{"compound": "orthorhombic Hf2ZrS", "space_group": "Cmcm", "method": "HSE12", "calculated E_gap [eV]": 0.00}
{"compound": "Zn2In3", "space_group": "P4/mbm", "system": "(100) surface, 7.2 Å film", "method": "vdW-DF3-opt2", "calculated E_gap [eV]": 0.00}
{"compound": "CuAg4", "system": "(0001) thin film, ~11 Å slab cut parallel to {111} of the cubic parent structure, with Pd occupying the outermost Ag sites", "method": "LDA", "calculated E_gap [eV]": 0.00}
{"compound": "trigonal Al2Mg2S3Te2", "space_group": "P-3m1", "method": "LDA", "calculated E_gap [eV]": 2.10}
{"compound": "Co3Zn", "space_group": "R-3m", "system": "(10-10) surface, 5.8 Å film", "method": "HSEsol", "calculated E_gap [eV]": 0.00}
{"compound": "orthorhombic Ag2GeS2Se (100) surface", "space_group": "Cmc2_1", "system": "t_film = 11.8 Å", "method": "HSE06", "calculated E_gap [eV]": 2.04}
{"compound": "PdIrHf2", "system": "(001) thin film, around 9 Å in thickness, indices relative to the ordered structure's axes, outermost Ir exchanged for Co", "method": "HISS", "calculated E_gap [eV]": 0.00}
{"compound": "Ba6ZrO8", "space_group": "Fm-3m", "method": "r²SCAN", "calculated E_gap [eV]": 3.03}
{"compound": "Zr5Se8", "space_group": "R-3m", "method": "r²SCAN", "calculated E_gap [eV]": 0.00}
{"compound": "stannite-type HgCu2GeS4", "method": "optB88-vdW", "calculated E_gap [eV]": 0.00, "measured": "HgCu2GeS4 (high-temperature orthorhombic, Pmn21): band gap = 1.6 eV"}
{"compound": "orthorhombic Zr5C4N (010) surface", "space_group": "Immm", "system": "t_film = 9.3 Å", "method": "HSE06", "calculated E_gap [eV]": 0.00}
{"compound": "tetragonal Mn2GdSi2 (100) surface", "space_group": "I4/mmm", "system": "t_film = 7.7 Å", "method": "PBEsol", "calculated E_gap [eV]": 0.00}
{"compound": "cubic PtSbAs", "space_group": "P2_13", "method": "HSE06", "calculated E_gap [eV]": 0.33}
{"compound": "monoclinic ordered Ba2CdAs1.5P0.5", "space_group": "Cm", "method": "HSE06", "calculated E_gap [eV]": 1.36}
{"compound": "tetragonal Sn3ZnMg4 (110) surface", "space_group": "P4/mmm", "system": "t_film = 11.3 Å", "method": "PBEsol", "calculated E_gap [eV]": 0.00}
{"compound": "monoclinic Bi2BaO4", "space_group": "C2/m", "system": "two-dimensional (2D) nanosheet, 2-layer slab", "method": "HSE06+D3(BJ)", "calculated E_gap [eV]": 3.83}
{"compound": "orthorhombic Ga2Pd8Ge (001) surface", "space_group": "Immm", "system": "t_film = 11.4 Å", "method": "HSE06", "calculated E_gap [eV]": 0.00}
{"compound": "Sn2Ni4Sr", "system": "(101) thin film, around 8 angstroms thick, outermost nickel swapped out for platinum", "method": "HSE06", "calculated E_gap [eV]": 0.00}
{"compound": "rhombohedral ordered PbSnSe0.5Te1.5 (10-10) surface", "space_group": "R-3m", "system": "t_film = 3.8 Å", "method": "HSE12", "calculated E_gap [eV]": 0.19}
{"compound": "orthorhombic Al3La3Si (010) surface", "space_group": "Imm2", "system": "t_film = 4.4 Å", "method": "HSE06", "calculated E_gap [eV]": 0.00}
{"compound": "tetragonal ZnLiRbO2 (100) surface", "space_group": "I-4m2", "system": "t_film = 3.5 Å", "method": "PBEsol", "calculated E_gap [eV]": 2.04}
{"compound": "monoclinic CdPb2SSe2", "space_group": "C2", "method": "WC", "calculated E_gap [eV]": 0.32}
{"compound": "triclinic Fe4AsP3Se4", "space_group": "P1", "method": "r²SCAN", "calculated E_gap [eV]": 0.32}
{"compound": "rhombohedral Mo2VTaO11", "space_group": "R3m", "system": "two-dimensional (2D) nanosheet, 1-layer", "method": "HSE03", "calculated E_gap [eV]": 2.39}
{"compound": "rhombohedral Zr2HfS6", "space_group": "R-3", "system": "two-dimensional (2D) nanosheet, 2-layer slab", "method": "N12-SX", "calculated E_gap [eV]": 2.08}
{"compound": "Hg2As3Br", "space_group": "C2/c", "system": "(110) surface, 12.1 Å film", "method": "r2SCAN+D3(BJ)", "calculated E_gap [eV]": 1.23}
{"compound": "tetragonal InPd2Hf", "space_group": "P4/mmm", "method": "PBEsol", "calculated E_gap [eV]": 0.00, "measured": "InPd2Hf (Heusler, Fm-3m): band gap = 0 eV (a metal, no gap)"}
{"compound": "tetragonal AlAuTa (001) surface", "space_group": "P4/nmm", "system": "t_film = 8.7 Å", "method": "HSE12s", "calculated E_gap [eV]": 0.00}
{"compound": "orthorhombic SnAu6Ag2", "space_group": "Immm", "method": "HSE06", "calculated E_gap [eV]": 0.00}
{"compound": "rhombohedral PtLa2Ba", "space_group": "R-3m", "method": "HSE06", "calculated E_gap [eV]": 0.00}
{"compound": "monoclinic Bi3SbGa2Te9", "space_group": "Cm", "system": "two-dimensional (2D) nanosheet, 1-layer", "method": "HSE03", "calculated E_gap [eV]": 0.65}
{"compound": "orthorhombic Bi3YO4Se2", "space_group": "Amm2", "method": "HSE06", "calculated E_gap [eV]": 2.16}